DFT results

monoclinic MoTaSe4 [Cm, #8] by r²SCAN+D3(BJ) => lattice constant a 13.01 Å, lattice constant b 3.379 Å, lattice constant c 11.69 Å, density 7.749 g/cm³, mean distance to the nearest neighbour 2.544 Å, β of the conventional cell 98.77 °
monoclinic silicon disulfide [P2_1/c, #14], Si-site Pd, 1 in 12 by r²SCAN+D3(BJ) (remark: doubtful: the cells may differ in a second way, such as a distortion that only some of them made, so their differences needn't come from the stated change) => lattice constant a 6.260 Å, lattice constant b 7.699 Å, lattice constant c 5.817 Å, mean distance from the doped site to its 4 nearest neighbours 2.325 Å, change in volume per atom 0.116 %
La3Zn2Sn2 [Immm] by r²SCAN => lattice constant a 4.474 Å, lattice constant b 4.632 Å, lattice constant c 19.38 Å, density 6.490 g/cm³, mean distance to the nearest neighbour 2.889 Å, shortest distance between two atoms 2.385 Å
arsenic dioxide, nanosheet by r²SCAN => lattice constant a 5.287 Å, lattice constant b 7.276 Å, height between the outermost atoms 5.570 Å
monoclinic Sn2Mg [C2/m, #12] by r²SCAN => lattice constant a 10.47 Å, lattice constant b 3.289 Å, lattice constant c 9.731 Å, density 5.747 g/cm³, mean distance to the nearest neighbour 3.042 Å, β of the conventional cell 115.5 °
tetragonal Zn4CsPAs2 [P4/mmm, #123] by r²SCAN => lattice constant a 4.133 Å, lattice constant c 10.57 Å, density 5.293 g/cm³, mean distance to the nearest neighbour 2.652 Å, mean distance from Zn to its 4 nearest neighbours 2.532 Å
trigonal Ga2TaTi3N2 [P3m1, #156] by r²SCAN => lattice constant a 3.000 Å, lattice constant c 13.44 Å
monoclinic Al7InPAs7 [Cm, #8] by r²SCAN => lattice constant a 13.96 Å, lattice constant b 8.062 Å, lattice constant c 6.990 Å
monoclinic In8P2SnAs5 [P2, #3], close pair by r²SCAN => lattice constant a 8.586 Å, lattice constant b 12.53 Å, lattice constant c 8.493 Å, shortest distance between the two Sn atoms 4.293 Å
monoclinic IrCuS2 [P2_1/m, #11] by GGA-PBEsol => lattice constant a 6.169 Å, lattice constant b 3.559 Å, lattice constant c 6.837 Å
Rb2KTlBr4 [P2/m], Cl substituting for Br (next to 2 K, 3 Rb and 1 Tl), 1 in 16 by r²SCAN => lattice constant a 8.277 Å, lattice constant b 4.786 Å, lattice constant c 8.303 Å, mean distance from the doped site to its 6 nearest neighbours 3.316 Å, change in volume per atom -0.763 %
tetragonal dichromium boride by r²SCAN => lattice constant a 5.108 Å, lattice constant c 4.245 Å [measured: a = 5.18, c = 4.32 Å (CuAl2 type)]
monoclinic In2ZnSr2 [C2/m, #12], Zn-site Mg, 1 in 6 by r²SCAN => lattice constant a 11.94 Å, lattice constant b 4.851 Å, lattice constant c 12.04 Å, mean distance from the doped site to its 4 nearest neighbours 2.966 Å, change in volume per atom 1.461 %
VSe2, As substituting for Se in a sheet, 1 in 24 by GGA-PBEsol => lattice constant a 3.265 Å, height between the outermost atoms 3.280 Å, mean distance from the doped site to its 3 nearest neighbours 2.494 Å, change in area per atom -0.436 %
Sn3NiRu2Sc3, (10-10)-oriented slab, about 13 Å thick (on the ordered crystal's own axes) by GGA-PBEsol => lattice constant a 3.373 Å, lattice constant b 7.393 Å, mean distance to the nearest neighbour 2.652 Å, height between the outermost atoms 11.17 Å
orthorhombic Co5Fe2Si [Pbam, #55] by r²SCAN => lattice constant a 4.818 Å, lattice constant b 9.435 Å, lattice constant c 3.867 Å